First-principles data

At the ωB97M-V//ωB97X-D3(BJ) level, gaseous Sn(OAc) (name: (acetato)tin) shows a Sn 5p share of the extra electron's orbital in the rearranged anion of 97 % and a root-mean-square radius of the extra electron's orbital in the rearranged anion of 2.1 Å.